Computed values

Q: What does r2SCAN+rVV10 give for 4H-SiC(000-1) with one H on each top C atom, after adsorbing 2.0 HF per nm² (surface area of 0.98 nm² per cell) (remark: a rebuilt layer, which a real surface needn't reach; on the hexagonally stacked one of this polytype's two terraces; this method missed its lab check on level shifts)?
A: The E_v of the slab's upper half relative to E_vac is -5.11 eV and the LUMO energy of the top half of the slab with respect to the vacuum level is -2.18 eV.

Task: estimate the HSE06//r2SCAN+rVV10 result for 3.1 O per nm² adsorbed on Ge(100)-(2×1) with both atoms of every dimer singly capped by Cl (surface area of 1.28 nm² per cell) (remark: a rebuilt layer, which a real surface needn't reach; r2SCAN+rVV10 missed its lab check on level shifts).
Answer: E_v of the slab's upper half relative to E_vac -6.65 eV and LUMO energy of the top half of the slab with respect to the vacuum level -4.93 eV